{"formula": "monoclinic P21/c ZrO2 with 3.12% cation-site Sr doping and 1.56% of O sites vacant for charge compensation", "case": "epitaxial constraint: polar phase (111), biaxial strain +3%, orientation of lowest energy for this phase, 1 SQS, Zr31SrO63", "xc": "r2SCAN+rVV10", "mean net Bader charge of Sr [e]": 1.59, "mean net Bader charge of Zr [e]": 2.68, "mean net Bader charge of O [e]": -1.34}
{"formula": "orthorhombic antipolar HfO2 (space group No. 61, Pbca) containing strontium on 3.12% of its cation sites and charge-balancing oxygen vacancies on 1.56% of its O sites", "case": "epitaxial constraint: polar phase (001), biaxial strain +3%, orientation of lowest energy for this phase, 1 SQS, Hf31SrO63", "xc": "r2SCAN+rVV10", "mean net Bader charge of Sr [e]": 1.61, "mean net Bader charge of Hf [e]": 2.73, "mean net Bader charge of O [e]": -1.37}